Simulation summary

## hexagonal V4ZnC2Sb [P-6m2, hexagonal]
r2SCAN results
calculated band gap: 0.0 eV